DFT results

| Formula | Space group | System | Method | Remark | Result |
|---|---|---|---|---|---|
| surface reaction OH(ads) → H(ads) + O(ads) on Al-terminated Al$_{3}$Ta(110) | - | - | optB88-vdW//rev-vdW-DF2 | not checked against measurements | ΔE$_{rxn}$ (species adsorbed separately) -0.13 eV |
| diamond cubic Si | Fd-3m | interstitial B, charge 0, spin 1/2, about Cs symmetry, nucleus: Si with 1 B at 1.98 Å and 3 Si at 2.36 to 2.52 Å, part of the defect, 1.98 Å from the atom with the most spin | r2SCAN on HSE06 geometries | this charge is never the stable one | N↑ − N↓ in the atom's Voronoi cell 0.040 electrons |
| free-standing monolayer 2H-WSe2 | - | - | dielectric-dependent range-separated hybrid r2SCAN | such values missed their lab check | vacuum-referenced valence band maximum -5.77 eV |
| B20 CoSi | - | point defect Zr$_\text{Co}$ | r²SCAN | not checked against measurements | relaxation volume 17.8 Å³; local magnetic moment on the solute atom 0.2 Bohr magnetons; defect-induced magnetic moment change ΔM 2.2 Bohr magnetons; slope of the defect formation energy versus biaxial strain in the (001) plane (tensile positive) -339 meV/%; strain derivative of the defect formation energy under uniaxial tension along [100] -122 meV/% |
| rutile TiO2 | P42/mnm | Se on O's site | HSE06 | a further charge may be stable | most positive stable charge 6 e; q$_{min}$ (lowest stable charge state) 0.00 e |
| intermetallic Na$_{3}$Hg$_{2}$ | P4$_{2}$/mnm | relaxed using the r2SCAN functional | r2SCAN + SOC | - | ballistic conductance per unit area across the (001) plane 0.293 ×10¹⁵ S/m²; ballistic conductance per unit area across the (100) plane 0.190 ×10¹⁵ S/m²; ballistic conductance per unit area across the (110) plane 0.198 ×10¹⁵ S/m²; ballistic conductance per unit area across the (101) plane 0.266 ×10¹⁵ S/m²; ballistic conductance per unit area across the (111) plane 0.252 ×10¹⁵ S/m² |
| TiN (titanium nitride) | Fm$\bar{3}$m | brittle cleavage parallel to the (111) crystallographic plane, cleaved along a stepped path, lateral cell parameters 5.98 Å, 5.98 Å and 60° | PBEsol on rescaled r2SCAN geometries | not checked against measurements | work of cleavage into two relaxed surfaces with the energetically most favourable structure found at the r2SCAN level 5.90 J/m^2 |
| amorphous In-Ga-Zn oxide (In:Ga:Zn = 1:1:2) | - | O atom (neighbours Zn at 1.95 Å (which has 5 O), Zn at 1.96 Å (4 O), Zn at 2.07 Å (4 O), In at 2.20 Å (4 O); 3.38 Å from the defect) at an O vacancy (charge 0; the missing O was bonded to 2 In and 2 Zn; nearest metals Zn at 1.7 Å, In at 1.7 Å, In at 2.3 Å, Zn at 3.0 Å and Ga at 3.5 Å) | HSE06 ΔSCF on r2SCAN geometries | not checked against measurements; a learned potential made the glass; the structure isn't a minimum in HSE06 | oxygen 1s core-level binding energy minus its mean value in the film without defects -0.11 eV |
| reaction Mo(CH2CHCH2)Cp(CO)* → MoCp(CO)* + CH2CHCH2* on Mo(110) | - | - | RPBE//rev-vdW-DF2 | this method puts whole depositions too far uphill; close to its periodic image, so may depend on the cell's size | ΔE$_{rxn}$ (species adsorbed separately) -0.10 eV |
| amorphous indium zinc oxide with an atomic In:Zn ratio of 1:1 | - | O atom (bonded to 4 Zn; 3.74 Å from the defect) at an O vacancy holding two H (charge +2; as one H on metal and a hydroxyl; the missing O was bonded to 3 In and 1 Zn; nearest metals Zn at 1.9 Å, In at 2.2 Å, In at 2.2 Å, In at 2.7 Å and Zn at 3.3 Å) | HSE06 on r2SCAN geometries | such values missed their lab check; a learned potential made the glass; the structure isn't a minimum in HSE06 | ¹⁷O QCC (C_Q) 2.40 MHz |
| gas-phase reaction CoF3 → CoF2 + F | - | - | a collision-limit estimate on ωB97M-V//PBE0-D3(BJ) | not checked against measurements; unsure, as CCSD(T) disagrees | log10(k∞,max/s⁻¹) at 200 °C -14.6; log10(k∞,max/s⁻¹) at 300 °C -9.3; log10(k∞,max/s⁻¹) at 400 °C -5.5 |
| wurtzite AlN with 16.7% Zn and 16.7% Hf on the cation sublattice | - | fully relaxed, single Al$_{32}$Zn$_{8}$Hf$_{8}$N$_{48}$ SQS | LDA | the same calculation in r2SCAN+rVV10 missed its lab check | k$_{t}$^2 14.9 % |